First-principles data

Task: estimate the r2SCAN with spin–orbit coupling + Boltzmann transport with a constant mean free path result for B2 CaHg (r2SCAN-optimized geometry) (remark: not checked against measurements).
Answer: transverse orbital magnetoresistance Δρ/ρ at Bλ = 100 T nm (averaged over three axes) 0.92 %, transverse orbital magnetoresistance Δρ/ρ at Bλ = 1000 T nm (averaged over three axes) 27 %, longitudinal orbital MR (three-axis average, field × mean free path = 100 T nm) 0.085 % and longitudinal orbital MR (three-axis average, field × mean free path = 1000 T nm) 2.9 %

Q: What does ωB97X-D3(BJ) give for gaseous CFBr2I⁺ (doublet, cation of: dibromofluoroiodomethane)?
A: The Hirshfeld partial charge on carbon is 0.06 e, the Hirshfeld partial charge on fluorine is -0.01 e, the lowest Br Hirshfeld atomic charge is 0.16 e, the maximum Hirshfeld atomic charge q_max(Br) is 0.27 e, the Hirshfeld partial charge on iodine is 0.51 e and the unpaired spin population on carbon from Hirshfeld analysis is 0.02.

Task: estimate the DFT-r2SCAN result for a Ga atom (bonded to 4 O; 3.75 Å from the defect) at an O vacancy holding two H (charge 0; as two H on metals; the missing O was bonded to 2 Ga and 1 Zn; nearest metals Ga at 1.9 Å, Zn at 2.1 Å, Ga at 2.2 Å, In at 3.4 Å and Ga at 3.7 Å) in low-density a-InGaZnO4 (ρ = 5.24 g/cm³) (remark: such values missed their lab check; a learned potential made the glass).
Answer: C_Q(⁷¹Ga) -15.8 MHz and electric-field-gradient (EFG) asymmetry η 0.15

Task: estimate the PBE0-D3(BJ)/SMD//B3LYP-D4 with no outer waters result for the aqueous conversion of [B(C3H3O4)(OH)2(H2O)] (tetrahedral, singlet, ligand bound by 1 carboxyl O, protonated at carboxyl O) to [B(C3H2O4)(OH)] (trigonal planar, singlet, ligand bound by 2 carboxyl O) (balanced by liquid water; ligand, in any protonation state: malonate) (remark: not checked against measurements).
Answer: change in standard Gibbs free energy at 25 °C -10.3 kJ/mol

Q: What does DFT-r2SCAN give for an O atom (bonded to 2 In and 2 Zn; 3.45 Å from the defect) at interstitial H (charge +1; as a hydroxyl; nearest metals In at 2.6 Å, Zn at 2.6 Å, In at 2.7 Å, In at 2.8 Å and Ga at 3.2 Å) in amorphous phase of In-Ga-Zn-O with 4:1:1 cation stoichiometry (remark: such values missed their lab check; a learned potential made the glass)?
A: The ¹⁷O quadrupole coupling C_Q (eQV_zz/h) is 1.99 MHz and the electric-field-gradient (EFG) asymmetry η is 0.41.

Q: What does rev-vdW-DF2 give for CH3NH* dissociation to CH3N* + H* over the Ru/Si-terminated CsCl-type RuSi(110) slab?
A: The N–H distance in the transition state, breaking bond is 1.41 Å, the imaginary frequency of the transition state (magnitude, rigid slab) is 1088 cm^-1, the Bader charge on the adsorbate in the transition state (net) is -0.84 e and the zero-point vibrational energy correction to the forward reaction barrier is -0.17 eV.

Q: What does transition-state theory on RPBE//r2SCAN+rVV10 give for the etch step (*O)SiF3 + H2O(g) → *OH + SiF3(OH)(g) (H2O breaking the last Si-O back bond; once the site has reacted with 2 HF) on amorphous SiO2 with an OH coverage of 4.1 nm⁻² (Si site, starting bonds (Å): F 1.57, F 1.57, F 1.57, O 1.59, cell 1.45 nm²) (remark: r2SCAN+rVV10 missed its lab check on barriers; one patch of a glass that a learned potential made; one site of one small amorphous model; the surface is metastable, as it has a lower form)?
A: The log10 of the rate of passing over the activation barrier in s⁻¹ per available site, gas reactant at 1 Torr, 250 °C is -10.5, the log10 of the rate of passing over the activation barrier in s⁻¹ per available site, gas reactant at 1 Torr, 600 °C is -5.8, the log10 k_ads→TS (s⁻¹) at 25 °C, adsorbed state as reactant is -15.2, the log10 k_ads→TS (s⁻¹) at 250 °C, adsorbed state as reactant is -3.6 and the log10 k_ads→TS (s⁻¹) at 600 °C, adsorbed state as reactant is 2.5.

Q: What does rev-vdW-DF2//r2SCAN+rVV10 give for tricarbonyl(trimethylenemethane)ruthenium adsorbed on a full inhibitor layer of methanesulfonic acid (bound by MeSO3H + NH2* → CH3SO3* + NH3; 3.4 per nm²), less one molecule per cell, on a-Si3N4 surface bearing 4.3 NH2 groups and 4.3 NH groups per nm² (slab cell with a surface area of 1.16 nm²) (remark: not checked against measurements; one patch of a glass that a learned potential made; the slab has a lower form)?
A: The molecular E_ads, negative for exothermic adsorption is -0.58 eV.